Calculated properties

Task: estimate the r2SCAN+rVV10 result for C10H14B2Cl4MnN2O4 (P-1).
Answer: elastic constant (C24) -11.7 GPa, elastic constant (C25) -6.2 GPa, elastic constant (C26) 10.3 GPa, elastic constant (C34) -5.2 GPa, elastic constant (C35) -0.7 GPa and elastic constant (C36) 11.7 GPa

Task: estimate the DFT (r2SCAN) result for the strontium tungsten nitride Sr2WN3 (P-1, triclinic).
Answer: elastic constant (C11) 120 GPa, elastic constant (C12) 64.4 GPa, elastic constant (C13) 50.8 GPa, elastic constant (C22) 172 GPa, elastic constant (C23) 64.3 GPa and elastic constant (C33) 160 GPa

Task: estimate the DFT (r2SCAN) result for Sc6As2TeSe3 (C2/m).
Answer: elastic constant (C46) -8.9 GPa

Q: What does r2SCAN+U give for the zinc manganese oxide ZnMn11O16 (C222, orthorhombic)?
A: The elastic constant (C11) is 207 GPa, the elastic constant (C12) is 105 GPa, the elastic constant (C13) is 154 GPa, the elastic constant (C22) is 173 GPa, the elastic constant (C23) is 111 GPa and the elastic constant (C33) is 215 GPa.

Q: What does DFT (r2SCAN) give for the sodium americium oxide Na5AmO6 (C2/m, monoclinic)?
A: The elastic constant (C44) is 30.5 GPa, the elastic constant (C55) is 41.9 GPa, the elastic constant (C66) is 43.2 GPa, the elastic constant (C15) is 11.7 GPa, the elastic constant (C25) is -1.9 GPa and the elastic constant (C35) is 3.4 GPa.

Q: What does DFT (r2SCAN) give for the scandium tantalum carbide Sc5TaC4 (C2/m, monoclinic)?
A: The elastic constant (C44) is 80.9 GPa, the elastic constant (C55) is 94.7 GPa, the elastic constant (C66) is 108 GPa, the elastic constant (C15) is -8.0 GPa, the elastic constant (C25) is -4.7 GPa and the elastic constant (C35) is 0.8 GPa.

Q: What does DFT (r2SCAN) give for the scandium aluminum boride Sc2AlB6 (Pbam, orthorhombic)?
A: The elastic constant (C44) is 135 GPa, the elastic constant (C55) is 127 GPa and the elastic constant (C66) is 239 GPa.

Task: estimate the r2SCAN+rVV10 result for BaGaN (Pmma).
Answer: elastic constant (C11) 184 GPa, elastic constant (C12) 4.8 GPa, elastic constant (C13) 18.4 GPa, elastic constant (C22) 73.5 GPa, elastic constant (C23) 17.5 GPa and elastic constant (C33) 75.2 GPa

Q: What does r2SCAN+U give for the iron palladium oxide Fe2PdO5 (C2/c, monoclinic)?
A: The elastic constant (C44) is 88.5 GPa, the elastic constant (C55) is 82.4 GPa, the elastic constant (C66) is 77.0 GPa, the elastic constant (C15) is 33.1 GPa, the elastic constant (C25) is 11.6 GPa and the elastic constant (C35) is -10.3 GPa.

Task: estimate the DFT (r2SCAN) result for WMo (Cmme).
Answer: elastic constant (C44) 172 GPa, elastic constant (C55) 127 GPa and elastic constant (C66) 130 GPa

Task: estimate the DFT (r2SCAN) result for the hafnium niobium carbide Hf5NbC5 (C2/m, monoclinic).
Answer: elastic constant (C46) 4.3 GPa

Q: What does r2SCAN+U give for the lanthanum manganese gallium oxide La3MnGa5O14 (P321, trigonal)?
A: The elastic constant (C11) is 202 GPa, the elastic constant (C12) is 117 GPa, the elastic constant (C13) is 103 GPa, the elastic constant (C33) is 262 GPa, the elastic constant (C44) is 54.5 GPa and the elastic constant (C14) is -12.6 GPa.

Q: What does DFT (r2SCAN) give for the copper magnesium vanadium oxide CuMg2V2O8 (P21/c, monoclinic)?
A: The elastic constant (C11) is 221 GPa, the elastic constant (C12) is 98.4 GPa, the elastic constant (C13) is 75.3 GPa, the elastic constant (C22) is 215 GPa, the elastic constant (C23) is 63.8 GPa and the elastic constant (C33) is 139 GPa.

Task: estimate the r2SCAN+U result for NiMn2V3(PO4)6 (R3, rhombohedral).
Answer: elastic constant (C15) -0.3 GPa

Task: estimate the r2SCAN+U result for BaMn3(PO4)3 (Imma).
Answer: elastic constant (C44) 33.1 GPa, elastic constant (C55) 44.0 GPa and elastic constant (C66) 47.6 GPa

Q: What does DFT (r2SCAN) give for the thallium platinum selenide TlPt2Se3 (P-3m1, trigonal)?
A: The elastic constant (C11) is 104 GPa, the elastic constant (C12) is 34.4 GPa, the elastic constant (C13) is 17.8 GPa, the elastic constant (C33) is 23.1 GPa, the elastic constant (C44) is 12.3 GPa and the elastic constant (C14) is 6.1 GPa.

Q: What does DFT (r2SCAN) give for MgMn5Se6 (C2/m)?
A: The elastic constant (C44) is 42.6 GPa, the elastic constant (C55) is 43.5 GPa, the elastic constant (C66) is 41.2 GPa, the elastic constant (C15) is -1.8 GPa, the elastic constant (C25) is 1.4 GPa and the elastic constant (C35) is 0.5 GPa.

Task: estimate the DFT (r2SCAN) result for Ca3Zn3Al intermetallic (C2/m, monoclinic).
Answer: elastic constant (C44) 29.0 GPa, elastic constant (C55) 21.7 GPa, elastic constant (C66) 31.6 GPa, elastic constant (C15) -1.9 GPa, elastic constant (C25) 2.8 GPa and elastic constant (C35) -0.6 GPa

Q: What does DFT (r2SCAN) give for K3NpO4(OH)2·2H2O (P21/c, monoclinic)?
A: The elastic constant (C44) is 13.9 GPa, the elastic constant (C55) is 18.1 GPa, the elastic constant (C66) is 13.8 GPa, the elastic constant (C15) is -1.5 GPa, the elastic constant (C25) is 3.2 GPa and the elastic constant (C35) is -1.8 GPa.

Q: What does r2SCAN+rVV10 give for BaAg2SiSe2S2 (C2)?
A: The elastic constant (C44) is 22.2 GPa, the elastic constant (C55) is 21.4 GPa, the elastic constant (C66) is 22.0 GPa, the elastic constant (C15) is -11.3 GPa, the elastic constant (C25) is -9.4 GPa and the elastic constant (C35) is -13.0 GPa.

Task: estimate the DFT (r2SCAN) result for SrMnS2 (P21/c).
Answer: elastic constant (C11) 104 GPa, elastic constant (C12) 29.2 GPa, elastic constant (C13) 38.9 GPa, elastic constant (C22) 69.0 GPa, elastic constant (C23) 33.5 GPa and elastic constant (C33) 111 GPa

Q: What does DFT (r2SCAN) give for Y2MoO6 (C2/c)?
A: The elastic constant (C46) is 9.5 GPa.

Task: estimate the r2SCAN+rVV10 result for Bi2In4S9 (P21/m).
Answer: elastic constant (C44) 29.0 GPa, elastic constant (C55) 16.3 GPa, elastic constant (C66) 20.7 GPa, elastic constant (C15) -1.4 GPa, elastic constant (C25) 4.7 GPa and elastic constant (C35) -2.3 GPa

Task: estimate the DFT (r2SCAN) result for ScPd2Pb (Fm-3m).
Answer: elastic constant (C11) 136 GPa, elastic constant (C12) 115 GPa and elastic constant (C44) 51.5 GPa